First-principles data

Crystal	Case	Method	Remark	log10 rate constant (cm3 molecule-1 s-1, 100 °C, high-P limit)	log10 rate constant (cm3 molecule-1 s-1, 200 °C, high-P limit)	log10 rate constant (cm3 molecule-1 s-1, 300 °C, high-P limit)	log10 rate constant (cm3 molecule-1 s-1, 400 °C, high-P limit)
vapor-phase ligand metathesis of Al(CH3)2Cl with SiF4 giving Al(CH3)ClF and SiF3CH3	-	transition-state theory with Eckart tunneling on CCSD(T)//ωB97X-D3(BJ)	not checked against measurements	-22.5	-20.9	-19.8	-19.0
gas-phase protolysis Cu(P(CH3)3)Cp + HCOOH → Cu(P(CH3)3)(HCOO) + CpH	-	transition-state theory with Eckart tunneling on PW6B95-D3(BJ)//ωB97X-D3(BJ)	the same calculation in ωB97M-V missed its lab check on rates	-17.1	-16.4	-16.0	-15.7
the gas-phase oxidative addition Ru(CH2CHCH2)2 + CH3OH → RuH(CH2CHCH2)2(CH3O)	-	transition-state theory with Eckart tunneling on r²SCAN-D4//ωB97X-D3(BJ)	the same calculation in ωB97M-V missed its lab check on rates; may be far slower at low pressure	-15.1	-15.0	-14.9	-14.8
the gas-phase ligand exchange VCl4 + SiH2Cl2 → VHCl3 + SiHCl3	-	transition-state theory with Eckart tunneling on PW6B95-D3(BJ)//ωB97X-D3(BJ)	not checked against measurements	-27.3	-24.6	-22.8	-21.6
the gas-phase oxidative addition Pt(CH2CHCH2)2 + GeH4 → PtH(CH2CHCH2)2(GeH3)	-	transition-state theory with Eckart tunneling on PW6B95-D3(BJ)//ωB97X-D3(BJ)	the same calculation in ωB97M-V missed its lab check on rates; may be far slower at low pressure	-18.7	-17.5	-16.7	-16.1
gas-phase addition Mo((CH3)3CN)2Cl2 + Si2H6 → Mo(SiH3NC(CH3)3)((CH3)3CN)(SiH3)Cl2	-	transition-state theory with Eckart tunneling on ωB97M-V//ωB97X-D3(BJ)	not checked against measurements; may be far slower at low pressure	-31.0	-27.8	-25.6	-24.1
vapor-phase ligand metathesis of Mo(CH2CHCH2)4 with AlH3 giving MoH(CH2CHCH2)3 and AlH2(CH2CHCH2)	-	transition-state theory with Eckart tunneling on r²SCAN-D4//ωB97X-D3(BJ)	not checked against measurements; a lower saddle may exist; one step's saddle wasn't found in DFT; the pair may be trapped as a complex	-14.1	-13.8	-13.6	-13.5
gas-phase reaction between AlF3 and GeH3 yielding AlF2 and GeH3F by abstraction	-	transition-state theory with Eckart tunneling on CCSD(T)//ωB97X-D3(BJ)	this method's rates of abstraction were about tenfold off measurements; in ωB97M-V at 300 °C it's limited by the products' separation, so only an upper bound; its basis overbinds saddles with such heavy atoms, so the barrier is probably too low	-25.7	-22.2	-19.9	-18.4
gas-phase reaction of Pt(CH3)2(cod) and SiH2Cl2 yielding PtH(CH3)(cod) and SiHCl2CH3	cod: 1,5-cyclooctadiene	transition-state theory with Eckart tunneling on r²SCAN-D4//ωB97X-D3(BJ)	not checked against measurements; part of the path wasn't followed, so the barrier may be higher	-23.2	-21.7	-20.7	-20.0
the gas-phase protolysis AlH(CH3O)(CH3) + CH3OH → AlH(CH3O)2 + CH4	-	transition-state theory with Eckart tunneling on PW6B95-D3(BJ)//ωB97X-D3(BJ)	the same calculation in ωB97M-V missed its lab check on rates; overstated, as the saddle lies below the reactants	-13.2	-13.5	-13.6	-13.7
gas-phase protolysis Mo(CH2CHCH2)Cp(CO)2 + (CH3)3CNH2 → Mo((CH3)3CNH)Cp(CO)2 + CH3CHCH2	-	transition-state theory with Eckart tunneling on r²SCAN-D4//ωB97X-D3(BJ)	the same calculation in ωB97M-V missed its lab check on rates	-29.3	-26.4	-24.5	-23.2
vapor-phase ligand metathesis of GeH4 with TiCl4 giving GeH3Cl and TiHCl3	-	transition-state theory with Eckart tunneling on CCSD(T)//ωB97X-D3(BJ)	not checked against measurements; its basis overbinds saddles with such heavy atoms, so the barrier is probably too low	-33.7	-29.2	-26.3	-24.2
reaction of Al(CH3O)2(CH3) with CH3OH to form Al(CH3O)3 and CH4 in the gas phase	-	transition-state theory with Eckart tunneling on PW6B95-D3(BJ)//ωB97X-D3(BJ)	the same calculation in ωB97M-V missed its lab check on rates; overstated, as the saddle lies below the reactants	-13.6	-13.8	-13.9	-13.9
the gas-phase protolysis Nb(OH)F4 + H2O → Nb(OH)2F3 + HF	-	transition-state theory with Eckart tunneling on PBE0-D3(BJ)//ωB97X-D3(BJ)	the same calculation in ωB97M-V missed its lab check on rates	-15.1	-14.8	-14.6	-14.4
oxidative addition IrCl3(g) + SiH2Cl2(g) → Ir(SiH2Cl)Cl4(g)	-	transition-state theory with Eckart tunneling on PBE0-D3(BJ)//ωB97X-D3(BJ)	the same calculation in ωB97M-V missed its lab check on rates; overstated, as the saddle lies below the reactants; may be far slower at low pressure; strong spin-orbit coupling is left out	-13.3	-13.7	-14.0	-14.1
the gas-phase oxidative addition RhCl(CO)2 + PH3 → RhH(PH2)Cl(CO)2	-	transition-state theory with Eckart tunneling on PW6B95-D3(BJ)//ωB97X-D3(BJ)	the same calculation in ωB97M-V missed its lab check on rates; overstated, as the saddle lies below the reactants; may be far slower at low pressure; the pair may be trapped as a complex	-9.7	-10.4	-10.9	-11.2